Simulation summary

According to HSE06, Ga-vacancy defect near the interface of a pseudomorphically strained Al0.25Ga0.75N epilayer on GaN(0001) (4.2 Å deep on the Al0.25Ga0.75N side of interface 1 with Ga-polar (0001) GaN, 4 N neighbours) (remark: one site in one model) has a net spin moment of the cell at charge -2 of 1 μ_B, a R_min(N-N) across the vacancy (charge -2) of 3.51 Å and a largest Hirshfeld atomic magnetic moment, on N, in charge state -2 of 0.74 μ_B.
At the harmonic transition-state theory on rev-vdW-DF2 level, the surface reaction H2O2(ads) → 2 OH(ads) on Mo(110) with CH2CHCH2 preadsorbed at a coverage of 2.7 nm⁻² (cell cross-section 1.12 nm^2) (remark: this method missed its lab check on clean surfaces' barriers; no saddle, as the path falls straight to the products; may be too fast, as any rise to the separated fragments isn't counted; a reactant or product has no intact minimum) shows a 300 °C reverse rate constant per site at unit coverages, log10(k/s⁻¹) of -30.4.
According to LC-ωPBE-D3(BJ)/SMD//B3LYP-D4, Ga-O cleavage by aqueous acetic acid in a Ga(OH)2(H2O)-OGa(OH)2(H2O) cluster representing Ga2O3 (explicit solvation by 3 further H2O, 1 mol dm⁻³ etchant, mechanism in which the metal first coordinates the new ligand) (remark: this method missed its lab check; the change with temperature is unreliable; the metal has fewer neighbors than in many solids, so may react far more easily than its film; the metal may hold too few waters; ωB97M-V's barriers on metals are below measured ones; forms with a further bridge, which can be much lower, were left out) has a lg(k/s⁻¹) per bond from Eyring theory at 80 °C and c(etchant) = 1 mol/L of 6.0.
At the HSE06 level, a Si dangling bond (backed by three Si, a model of the Pb1 centre) near the interface of Si4O5N2 on Si(001) (1.0 Å into the Si from interface 2, total charge +1, reaction: Si-H → H in one of that atom's back bonds) (remark: one path at one site in one model; the bonds that change differ from those named; this method missed its lab check) shows a TS energy w.r.t. neutral passivated site + h⁺ at E_VBM(Si) of 1.85 eV and a FS energy w.r.t. neutral passivated site + h⁺ at E_VBM(Si) of 1.41 eV.
According to r2SCAN, 3C-SiC (F-43m) with Be on 3.12% of the Si sites (1.5×10²¹ cm⁻³) (periodic array of neutral dopants, at the undoped r2SCAN lattice, site symmetry 3m) (remark: not checked against measurements; another form is close in energy, and other methods may prefer it) has a mean radius R_1 of the first coordination shell of Be of 1.936 Å, a smallest interatomic separation between Be and its nearest neighbors (NN) of 1.836 Å, a longest bond length around Be of 2.237 Å, a displacement Δr of Be relative to the host lattice site of 0.21 Å, a mag. moment/dopant of 0.80 μ_B and an average distance from the original host atom to its nearest neighbors before substitution of 1.887 Å.
At the LC-ωPBE-D3(BJ)/SMD//B3LYP-D4 level, the aqueous cleavage of the In-O bond of In(OH)F(H2O)-OIn(OH)2(H2O) (a cluster model of In2O3) by H2O2 (keeping its O-O bond) (3 further explicit waters, etchant at 1 mol/L, a path on which the metal first binds the new group) (remark: this method missed its lab check; the change with temperature is unreliable; the metal has fewer neighbors than in many solids, so may react far more easily than its film; the metal may hold too few waters; ωB97M-V's barriers on metals are below measured ones; forms with a further bridge, which can be much lower, were left out) shows a lg(k/s⁻¹) per bond from Eyring theory at 80 °C and c(etchant) = 1 mol/L of 6.3.
At the RPBE//r2SCAN+rVV10 level, the ligand transfer F* + SiCl3(CH3) → Cl* + SiFCl2(CH3), which hands Cl to a top Ga atom (originally bonded to 5 F) on fivefold site of GaF3(01-12) (2.01 nm^2 surface supercell) (remark: r2SCAN+rVV10 missed its lab check on barriers; a more strongly bound state lies off this path; the ligand ends on another atom) shows an effective barrier including desorption, defined as the largest rise from any state to a later state of 0.89 eV.
At the r2SCAN level, Cl migration by the interstitial mechanism in IrSi (Pnma) (at the highest saddle for diffusion along [010], Cl next to 3 Si and 2 Ir, host Si displaced off the lattice sites) shows a shortest Cl-Si interatomic distance of 2.11 Å, a shortest Cl-Ir interatomic distance of 2.31 Å, a distance from Cl to the nearest ideal Si lattice site (vacant) of 1.27 Å and a Cl jump distance of 0.93 Å.
At the harmonic transition-state theory on RPBE//rev-vdW-DF2 level, the reaction CCHCHCHCC* + O* → CCCHCHCC* + OH* on Rh(100) shows a log₁₀(k_1/s⁻¹), forward step, per site with θ = 1 for each adsorbed reactant, T = 200 °C of -2.1, a log₁₀(k_1/s⁻¹), forward step, per site with θ = 1 for each adsorbed reactant, T = 300 °C of 0.5, a log₁₀(k_1/s⁻¹), forward step, per site with θ = 1 for each adsorbed reactant, T = 400 °C of 2.3 and a 300 °C reverse rate constant per site at unit coverages, log10(k/s⁻¹) of 0.7.
According to B2GP-PLYP-D3(BJ)//ωB97X-D3(BJ), the gas-phase dissociative electron attachment e⁻ + LaCl2(OSiMe3) → LaCl2⁻ + OSiMe3 (remark: not checked against measurements) has a thermochemical threshold E_th(0 K) of 4.52 eV.
At the HSE06 level, a palladium substitutional on gallium (Pd_Ga) in CuAu-I GaAlAs2 (chemically ordered alloy) shows a minimum Pd–As interatomic distance in charge state +1 of 2.45 Å, a displacement of Pd from the lattice site in charge state +1 of 0.02 Å, a minimum Pd–As interatomic distance in charge state 0 of 2.44 Å, a displacement of Pd from the lattice site in charge state 0 of 0.07 Å, a minimum Pd–As interatomic distance in charge state -1 of 2.46 Å and a displacement of Pd from the lattice site in charge state -1 of 0.07 Å.
At the HSE06 level, a gold substitutional on silicon (Au_Si) in 3C-SiC (3C polytype, charge 0, spin 3/2, about Td symmetry, nucleus: Si with 4 C at 1.89 Å, 4.36 Å from the atom with the most spin, mean of 6 alike) (remark: the isotropic part lacks core polarization) shows a ²⁹Si A-tensor principal component of least magnitude of 0.18 MHz, a middle principal silicon-29 HFC value by magnitude of 0.49 MHz and a largest-magnitude principal value of the ²⁹Si hyperfine tensor of 0.55 MHz.
According to r2SCAN on HSE06 geometries, Cl on O's site next to Sc on Zr's site in monoclinic ZrO2 (P21/c) (charge -1, spin 1/2, on the O site with 3 Zr at a mean 2.09 Å, about C1 symmetry, nucleus: Zr with 7 O at 2.05 to 2.30 Å, 5.6 Å from the atom with the most spin) (remark: hardly checked against measurements for such a metal; the orbital term is left out, and may be large; the isotropic part lacks core polarization; in a test radical the isotropic part was over 25% off the all-electron value) has a ⁹¹Zr dipolar hyperfine term T (A∥ = a_iso + 2T) of 0.38 MHz.
According to r2SCAN on r2SCAN+rVV10 geometries, a W atom (in C8H20N3W; bonded to 3 N, and to N of the surface) of the adsorbed product of the step N-W(NtBu)2(NMe2)* + NH3 → N-W(NtBu)2(NH2)* + HNMe2 (earlier: W(NtBu)2(NMe2)2 binds at N-H and loses NMe2 as HNMe2) on β-Si3N4(0001) (6.0 NH2/nm², 6.0 NH/nm²) (surface coverage 0.67 nm⁻²) (remark: the product may have lower forms) has a Q_Bader of W (ground state) of 2.46 e, a Bader atomic charge q(W) in the core-hole final state, hole charge counted of 2.20 e and a number of electrons gained by the adsorbate on core-hole formation from Bader analysis, which overestimates the charge transfer of 0.33.
At the LAK on r2SCAN geometries level, a Ga atom (neighbours O at 1.83, 1.86, 1.87 and 1.90 Å; nearest metal In at 3.12 Å; 5.82 Å from the defect) at an O vacancy holding one H (charge 0; as H on metal; the missing O was bonded to 1 In and 2 Ga; nearest metals Ga at 1.8 Å, In at 2.1 Å, Ga at 2.8 Å, In at 3.5 Å and Ga at 3.7 Å) in a-In-Ga-O (cation ratio In:Ga = 1:1) (remark: a learned potential made the glass; it may ionize in a larger cell; this form is never the stable one in HSE06) shows a l = 0 component of the spin population in the atom's PAW augmentation sphere of 0.005 electrons, an on-site p spin magnetisation within the PAW radius of 0.003 electrons and a net spin of d character in the atom's projector augmented-wave sphere of 0.000 electrons.
At the detailed balance with unit sticking on RPBE//rev-vdW-DF2 level, surface-bound Al(CH2CHCH2)I2 on aluminum-terminated NiAl(100) (remark: the same calculation in rev-vdW-DF2 missed its lab check on binding energies) shows a log10 of the desorption rate constant in s⁻¹ at 200 °C of -3.8, a log10 of the desorption rate constant in s⁻¹ at 300 °C of 0.2 and a log10 of the desorption rate constant in s⁻¹ at 400 °C of 3.1.